LaNi2Al3(20-21) (space group P6/mmm), spin-restricted
functional: r²SCAN
surface energy σ: 1.50 J/m²

Ti7GeNb8Sb8O48 (space group P1), (110) surface
functional: r²SCAN
surface energy σ: 0.88 J/m²

AlGe (space group P21/c)
functional: r²SCAN
incompressibility: 62 GPa

V20RuSi4C7(201) (space group Cmm2)
functional: r²SCAN
surface energy σ: 2.54 J/m²